crystal & symmetry & case & method & electron affinity χ [eV] \\
\hline
(110) Bi$_{2}$Ge$_{2}$O$_{7}$ surface & C2/m & 17.0 Å film & EV93 & 3.1 \\